First-principles data

formula  system  theory  remark  result
reaction Ru(EtCp)(dmpd)* + O* → Ru(cyclo[C(CHCH3)CHCHCHCH])(dmpd)* + OH* on Ru(10-11)  dmpd: 2,4-dimethylpentadienyl  harmonic transition-state theory on RPBE//rev-vdW-DF2  -  log10 of the forward rate constant in s⁻¹ (200 °C, per site at unit coverages) 0.8; log10 of the forward rate constant in s⁻¹ (300 °C, per site at unit coverages) 3.0; log10 of the forward rate constant in s⁻¹ (400 °C, per site at unit coverages) 4.6
MoO₂Cl₂(ads) → MoOCl₂(ads) + O(ads) on Mo(110) at a Cl precoverage of 8.0 nm⁻²  surface cell area 1.12 nm²  harmonic transition-state theory on RPBE//rev-vdW-DF2  the layer rearranges into a higher form than its reference, and a lower one may exist; the saddle has no imaginary mode on a rigid slab; may be too fast, as any rise to the separated fragments isn't counted; the reactant is unbound in this method, so this means little  log10 of the forward rate constant in s⁻¹ (200 °C) 6.4; log10 of the forward rate constant in s⁻¹ (300 °C) 7.5; log10 of the forward rate constant in s⁻¹ (400 °C) 8.3